Calculated properties

Task: estimate the DFT-r2SCAN result for the CsCl-type NiAl Σ3 (112)[1-10] symmetric tilt boundary with Cl replacing Al (solute coverage 2.49 atoms/nm²).
Answer: min. Cl-Ni interatomic distance, d_min 2.31 Å, min. Cl-Al interatomic distance, d_min 2.48 Å, Bader charge qB of the Cl impurity -0.83 e and Δδn (normal expansion, relative to clean GB) 0.09 Å